DFT results

With RPBE, we obtain for a (110) thin film of tungsten (thickness ≈ 11 Å, Ti substituted for the outermost W) a magnetic moment of 0.18 μB per atom.

With DFT (LDA), we obtain for CrPI in R3m a magnetic moment of 0.67 μB per atom.